DFT results

According to r2SCAN meta-GGA, polar orthorhombic (Pca21) Hf0.5Zr0.5O2 with Sb on 12.5% of the cation sites and compensating vacancies on 3.12% of the O sites (fully relaxed, single Hf14Zr14Sb4O62 SQS) (remark: not checked against measurements) has a mean optical permittivity of 5.04.
According to transition-state theory on HSE06-D3(BJ)//r2SCAN+rVV10, the reaction O-H* + Ru(cymene)(chd) → O-Ru(chd)(cymene·H)* (Ru(cymene)(chd) = (1,3-cyclohexadiene)(p-cymene)ruthenium) at a full inhibitor layer of acetic acid (bound by AcOH + OH* → C2H3O2* + H2O; 0.7 per nm²) on methylated amorphous SiO2 (a model of SiOCH), with 2.8 Si-CH3 and 1.4 OH per nm² (1.45 nm² cell, gas at 10 Pa) (remark: not checked against measurements; an unconfirmed saddle; one patch of a glass that a learned potential made; the product can fall back, so it assumes a further step that takes 1 s; the slab may have a lower form; with estimated vibrations) has a log10 of the net rate per site in s⁻¹, ignoring competing reactions (150 °C) of -26.4, a log10 of the net rate per site in s⁻¹, ignoring competing reactions (250 °C) of -24.5 and a log10 of the net rate per site in s⁻¹, ignoring competing reactions (350 °C) of -23.2.
At the optB88-vdW//r2SCAN+rVV10 level, the reaction C2H3O2* + H2O → AcOH + OH* at a full inhibitor layer of acetic acid (bound by AcOH → C2H3O2* + ½ H2; 7.6 per nm²) on bare Ru(0001) (1.57 nm² cell) (remark: r2SCAN+rVV10 missed its lab check on layers' densities and losses) shows a transition-state energy (relative to the separated reactants) of 0.77 eV, a reaction energy (from the separated reactants to the adsorbed products) of 0.63 eV, a reaction energy (from the separated reactants to the separated products) of 1.50 eV and a desorption energy of the gaseous product of 0.86 eV.
According to RPBE ΔSCF on r2SCAN+rVV10 geometries, a surface O atom (bonded to H and 3 Ti; level with the surface's top heavy atom; one of 4 alike) of O-terminated TiN(111) (1 ML of O on the sites of the next N layer, with H on one third of the O atoms) (remark: its lab check passed, but had no case like this; an idealized termination) has a core-level O 1s binding energy (from the Fermi level, calibrated to one measured line) of 532.45 eV.
According to ωB97M-V/SMD//B3LYP-D4, the intermediate in the aqueous oxidation of the Si-Si bond of Si(SiH3)2(OH)-SiH3 (a cluster model of silicon) by ClO⁻ (3 further explicit waters, etchant at 1 mol/L, multistep oxidation; at this point: with the bond whole) has a Si-Si Wiberg bond order (bond to the leaving group) of 0.90, an intrinsic atomic orbital charge on the central Si of 0.45 e and an intrinsic atomic orbital charge on the leaving Si of 0.49 e.
At the harmonic transition-state theory on r2SCAN+rVV10//rev-vdW-DF2 level, C2H5* → CH3* + CH2* on Al-terminated Al3Ti(110) (remark: the same calculation in rev-vdW-DF2 missed its lab check on barriers) shows a log10 of the forward rate constant in s⁻¹ (200 °C) of -3.5, a log10 of the forward rate constant in s⁻¹ (300 °C) of -0.6, a log10 of the forward rate constant in s⁻¹ (400 °C) of 1.4 and a log10 of the backward rate constant in s⁻¹ (300 °C, per site at unit coverages) of -1.2.
At the rev-vdW-DF2 level, the elementary step CH3O* → CH3* + O* on Si-terminated MoSi2(10-11) (hexagonal phase) (remark: not checked against measurements) shows a reaction energy (each species adsorbed separately) of -0.85 eV.
According to harmonic transition-state theory on r2SCAN+rVV10//rev-vdW-DF2, the reaction AlH(N(CH3)2)2* → AlH(N(CH3)2)* + N(CH3)2* on Al-terminated γ-TiAl(110) (remark: the same calculation in rev-vdW-DF2 missed its lab check on barriers; the slab's lower magnetic state isn't used) has a log10 of the forward rate constant in s⁻¹ (200 °C) of 2.3, a log10 of the forward rate constant in s⁻¹ (300 °C) of 4.4, a log10 of the forward rate constant in s⁻¹ (400 °C) of 5.8, a log10 of the backward rate constant in s⁻¹ (300 °C, per site at unit coverages) of 7.1 and a log10 of the reaction probability per collision from the gas (300 °C) of 0.0.
According to HSE06 ΔSCF on r2SCAN+rVV10 geometries, a surface N atom (bonded to 3 H and Si; donating an H bond to N, donating an H bond to O; level with the adsorbate-free surface's top heavy atom) beside reacted hexafluoroacetylacetone (enol) (split into C5HF6O2 (with no bond to the surface) and H (on N)) on β-Si3N4(0001) termination carrying 6.0 NH2 + 6.0 NH per nm² (0.67 nm⁻² coverage) (remark: its lab check passed, but had no case like this; other products may be lower) has a core-level N 1s binding energy (from the vacuum level of the adsorbate-free surface, calibrated to one measured line) of 404.19 eV and a core-level N 1s binding-energy shift (relative to the substrate's own line) of 3.75 eV.
According to HSE06 on r2SCAN+rVV10 geometries, a free-standing (101) film of 5 cation layers cut from monoclinic (P21/c) ZrO2 (bare) (remark: not checked against measurements; the k-mesh can miss a band edge) has an ionisation energy (mean of both faces) of 7.31 eV, an electron affinity (mean of both faces) of 1.75 eV and a calculated band gap (counting any surface states) of 5.55 eV.
According to r2SCAN on r2SCAN+rVV10 geometries, an O atom (in a molecule with no bond to the surface; bonded to Ru; one of 4 alike) of intact adsorbed RuO4 on amorphous Al2O3 surface at a coverage of 7.2 OH per nm² (0.90 nm⁻² coverage) (remark: one small patch, and a learned potential made the glass; the surface is metastable, as it has a lower form; less sure, as electrons probably drifted into a level that the hole pulls down; a charge-transfer final state, so the main line may lie higher) has a Bader charge of O (with the core hole, counting its charge) of -0.42 e and an adsorbate's gain of Bader electrons with the core hole (which overstates the charge transfer) of 0.52.
Experiment gives MoP (P-6m2) a = 3.23, c = 3.207 Å (WC type, hexagonal). At the RPBE level, hexagonal MoP shows a lattice constant a of 3.257 Å and a lattice constant c of 3.2063 Å.
According to RPBE, Zn segregant at the coincidence interface between Cu(111) and β-Si3N4(0001) (A = 0.50 nm² per solute, coincidence lattice of 9:1 surface meshes, azimuthal rotation 0°, Si3N4 strained by -0.3% and -0.3%) (remark: the same calculation in r2SCAN missed its lab check; an idealized interface, with no sites tried inside the Si3N4; the conductor would break within itself first; the fracture surfaces are metastable) has a Rice-Wang change in the work of separation per solute atom (negative if embrittling) (solute on the Cu fracture surface) of -0.14 eV.
According to LAK, Ti2Ni2In [P4_2/mnm, tetragonal] (geometry optimized at the r²SCAN level) has a ballistic conductance per area (across the (001) plane) of 0.674 ×10¹⁵ S/m², a ballistic conductance per area (across the (100) plane) of 0.320 ×10¹⁵ S/m², a ballistic conductance per area (across the (110) plane) of 0.295 ×10¹⁵ S/m², a ballistic conductance per area (across the (101) plane) of 0.564 ×10¹⁵ S/m² and a ballistic conductance per area (across the (111) plane) of 0.504 ×10¹⁵ S/m².
At the PBE0-D3(BJ) level, gaseous Ta(OH)2 (remark: a ground state's spin is unsure) shows a Ta-O distance (centre to ligand) of 1.863 Å, an intrinsic atomic orbital charge on the central Ta of 0.70 e and a Bader charge on the central Ta of 1.32 e.
At the LAK on r2SCAN geometries level, a Zn atom (bonded to 3 O; to 4 O without the defect; 2.34 Å from the defect) at an O vacancy holding two H (charge 0; as two H on metals; the missing O was bonded to 2 In, 1 Ga and 1 Zn; nearest metals Ga at 1.8 Å, In at 2.2 Å, In at 2.3 Å, Zn at 2.3 Å and In at 3.6 Å) in a-InGaZnO4 (cooling rate 270 K/ps) (remark: such values missed their lab check; a learned potential made the glass) shows a quadrupole coupling C_Q of ⁶⁷Zn of 48.1 MHz.